Computed values

Task: estimate the r²SCAN ΔSCF on r²SCAN+rVV10 geometries result for a surface Hf atom (bonded to 6 O, and to I of the adsorbate; 1.8 Å below the adsorbate-free surface's top heavy atom; one of 2 alike) beside intact adsorbed SiI4 on hydroxylated m-HfO2(-111) with terminal and bridging OH coverages of 2.3 and 2.3 nm⁻² (adsorbed at an areal density of 0.76/nm²) (remark: its lab check passed, but had no case like this; partly dissociated, with a bond stretched by over 18%; at best metastable, as a reacted form is lower; less sure for a transition metal in a compound).
Answer: core-level Hf 4f7/2 binding-energy shift (relative to the substrate's own line) 0.06 eV, initial-state part of the Hf 4f7/2 shift (relative to the substrate's own line) 0.11 eV and final-state (screening) part of the Hf 4f7/2 shift (relative to the substrate's own line) -0.05 eV

Task: estimate the HSE06 ΔSCF on r²SCAN+rVV10 geometries result for a Hf atom (bonded to 3 N and C, and to 3 N of the surface) of intact adsorbed HfCp(NMe2)3 on clean β-Si3N4(0001) slab (adsorbed at an areal density of 0.67/nm²) (remark: not checked against measurements; the surface is metastable, as it has a lower form; partly dissociated, with a bond stretched by over 18%; at best metastable, as a reacted form is lower; less sure, as electrons probably drifted into a level that the hole pulls down; less sure for a transition metal in a compound).
Answer: core-level Hf 4f7/2 binding-energy shift (relative to Hf bonded to 3 N and 5 C in gaseous HfCp(NMe2)3) 1.87 eV